Al(CH₃)₃F(a) → Al(CH₃)₂F(a) + CH₃(a) on the molybdenum (321) surface by harmonic transition-state theory on rev-vdW-DF2 (remark: this method missed its lab check on barriers; the barrier may be far too high, as the path may not begin at the reactant's lowest pose; the path may not begin at the reactant's pose) => log10 of the reverse rate constant in s⁻¹ at 300 °C, per site at unit coverages -0.9
SiH₃OH(a) → SiH₃(a) + OH(a) on the ruthenium (101̄5) surface by harmonic transition-state theory on RPBE//rev-vdW-DF2 (remark: it probably has a faster way to split; only an estimate, as no saddle converged; a reactant or product has no intact minimum) => log10 of the reverse rate constant in s⁻¹ at 300 °C, per site at unit coverages 2.0